Calculated properties

When HN(CH3)2* dissociation to N(CH3)2* + H* over Si-terminated HfSi(210) (lattice constants b < c < a) is calculated with harmonic transition-state theory on optB88-vdW//rev-vdW-DF2 (remark: the same calculation in rev-vdW-DF2 missed its lab check on barriers), the log10 of the forward rate constant in s⁻¹ (200 °C) is 3.8, the log10 of the forward rate constant in s⁻¹ (300 °C) is 5.5, the log10 of the forward rate constant in s⁻¹ (400 °C) is 6.7, the log10 of the backward rate constant in s⁻¹ (300 °C, per site at unit coverages) is 6.7 and the log10 of the reaction probability per collision from the gas (300 °C) is 0.0.

We ran harmonic transition-state theory on optB88-vdW//rev-vdW-DF2 on the reaction Mo((CH3)3CN)2(N(CH3)2)* → Mo((CH3)3CN)(N(CH3)2)* + (CH3)3CN* on Mo/N-terminated β-Mo2N(001) (remark: the same calculation in rev-vdW-DF2 missed its lab check on barriers; the program warned about an electronic state; the barrier may be too low, as DFT didn't follow the whole path) and found that its log10 of the forward rate constant in s⁻¹ (200 °C) is 1.9, its log10 of the forward rate constant in s⁻¹ (300 °C) is 3.9, its log10 of the forward rate constant in s⁻¹ (400 °C) is 5.3 and its log10 of the backward rate constant in s⁻¹ (300 °C, per site at unit coverages) is 2.5.

When the elementary step Al(C2H5)3Br* → Al(C2H5)2Br* + C2H5* on Al-terminated γ-phase TiAl(110) is calculated with harmonic transition-state theory on RPBE//rev-vdW-DF2 (remark: only an estimate, as no saddle converged; further bonds break past the saddle), the log10 of the forward rate constant in s⁻¹ (200 °C) is 8.2, the log10 of the forward rate constant in s⁻¹ (300 °C) is 9.0, the log10 of the forward rate constant in s⁻¹ (400 °C) is 9.6 and the log10 of the backward rate constant in s⁻¹ (300 °C, per site at unit coverages) is 6.7.

When the reaction C2H6* → 2 CH3* on Si-terminated TiSi(210) (axes b < c < a) is calculated with harmonic transition-state theory on optB88-vdW//rev-vdW-DF2 (remark: the same calculation in rev-vdW-DF2 missed its lab check on barriers), the log10 of the forward rate constant in s⁻¹ (200 °C) is -13.5, the log10 of the forward rate constant in s⁻¹ (300 °C) is -9.1, the log10 of the forward rate constant in s⁻¹ (400 °C) is -6.0, the log10 of the backward rate constant in s⁻¹ (300 °C, per site at unit coverages) is -3.6 and the log10 of the reaction probability per collision from the gas (300 °C) is -20.8.

We ran harmonic transition-state theory on r2SCAN+rVV10//rev-vdW-DF2 on the reaction CH2NH2* → CH2* + NH2* on Mo(321) (remark: the same calculation in rev-vdW-DF2 missed its lab check on barriers) and found that its log10 of the forward rate constant in s⁻¹ (200 °C) is 5.8, its log10 of the forward rate constant in s⁻¹ (300 °C) is 7.1, its log10 of the forward rate constant in s⁻¹ (400 °C) is 8.0 and its log10 of the backward rate constant in s⁻¹ (300 °C, per site at unit coverages) is -5.6.

When Si–F bond scission (SiF* → F* + Si*) on Si-terminated C54-TiSi2(111) is calculated with harmonic transition-state theory on rev-vdW-DF2 (remark: this method missed its lab check on barriers; the surface itself rearranges), the log10 of the forward rate constant in s⁻¹ (200 °C) is 2.8, the log10 of the forward rate constant in s⁻¹ (300 °C) is 4.6, the log10 of the forward rate constant in s⁻¹ (400 °C) is 5.8 and the log10 of the backward rate constant in s⁻¹ (300 °C, per site at unit coverages) is 5.3.

We ran harmonic transition-state theory on r2SCAN+rVV10//rev-vdW-DF2 on CCHCH2O(a) → CCHCHO(a) + H(a) on the Co(0001) facet (remark: the same calculation in rev-vdW-DF2 missed its lab check on barriers) and found that its log10 of the forward rate constant in s⁻¹ (200 °C) is 5.6, its log10 of the forward rate constant in s⁻¹ (300 °C) is 7.0, its log10 of the forward rate constant in s⁻¹ (400 °C) is 7.9 and its log10 of the backward rate constant in s⁻¹ (300 °C, per site at unit coverages) is 5.6.

We ran harmonic transition-state theory on optB88-vdW//rev-vdW-DF2 on the reaction Al(CH3CH(CH2)CH3)(Me-amd)* → Al(Me-amd)* + CH3CH(CH2)CH3* on Al/Ni-terminated NiAl(110) (Me-amd: N,N'-dimethylacetamidinate) (remark: the same calculation in rev-vdW-DF2 missed its lab check on barriers) and found that its log10 of the forward rate constant in s⁻¹ (200 °C) is 4.2, its log10 of the forward rate constant in s⁻¹ (300 °C) is 5.8, its log10 of the forward rate constant in s⁻¹ (400 °C) is 7.0 and its log10 of the backward rate constant in s⁻¹ (300 °C, per site at unit coverages) is 11.0.